KVO(PO₄) (space group P4/n) by r²SCAN+U -> shear modulus μ 22 GPa, tensile modulus 54 GPa
Bi₂B₉S₉ (space group P-3m1), no spin by r²SCAN+rVV10 -> shear modulus μ 26.5 GPa, tensile modulus 66.2 GPa
CaTi₂CN₂ (space group P-3m1) by r2SCAN -> shear modulus μ 161 GPa, tensile modulus 385 GPa
NdNiSb (space group F-43m) by r2SCAN -> shear modulus μ 49 GPa, tensile modulus 125 GPa